Computed values

Calculations on tetragonal MgFeS<sub>2</sub> in P4/mmm with r2SCAN yield a ρ<sub>calc</sub> of 3.59 g/cm^3, a formation energy with respect to competing phases of 103 meV atom⁻¹ and a cohesion energy of 4.08 eV atom⁻¹.
Calculations on Li5Mn3P4 in I-42m with r2SCAN yield a ρ<sub>calc</sub> of 2.77 g/cm^3, a formation energy with respect to competing phases of 19 meV atom⁻¹, a cohesion energy of 3.33 eV atom⁻¹ and a DOS at E<sub>F</sub> of 0.33 per eV per atom.
Calculations on NiAs-type NiSe with r2SCAN yield a ρ<sub>calc</sub> of 7.08 g/cm^3 and a cohesion energy of 3.94 eV atom⁻¹. When NiSe (P63/mmc) is measured, the density is 7.2 g/cm³ (hexagonal, 298 K). When NiSe (phase not stated) is measured, the cohesive energy is 728 kJ/mol, or 3.77 eV per atom (heats of formation).
Calculations on Ag3SeCl in R3 with r²SCAN+rVV10 yield a ρ<sub>calc</sub> of 6.59 g/cm^3, a formation energy with respect to competing phases of 43 meV atom⁻¹ and a cohesion energy of 3.01 eV atom⁻¹.
Calculations on rhombohedral Na<sub>2</sub>Li<sub>3</sub>Ta<sub>5</sub>S<sub>10</sub> in R3m with r2SCAN yield a ρ<sub>calc</sub> of 6.52 g/cm^3, a formation energy with respect to competing phases of 4 meV atom⁻¹ and a cohesion energy of 5.22 eV atom⁻¹.
Calculations on BeSiP2 in P-4m2 with r2SCAN yield a ρ<sub>calc</sub> of 2.47 g/cm^3, a formation energy with respect to competing phases of 8 meV atom⁻¹ and a cohesion energy of 4.25 eV atom⁻¹.
Calculations on AsH3 in P213 with r²SCAN+D4 yield a ρ<sub>calc</sub> of 2.13 g/cm^3 and a formation energy with respect to competing phases of 88 meV atom⁻¹. In experiments on AsH3 (phase not stated), the density is 1.96 g/cm³ (103 K).
With r2SCAN, we obtain for Mn2 O4 Y1 in P-1 a ρ<sub>calc</sub> of 5.55 g/cm^3, a formation energy with respect to competing phases of 40 meV atom⁻¹ and a cohesion energy of 5.81 eV atom⁻¹.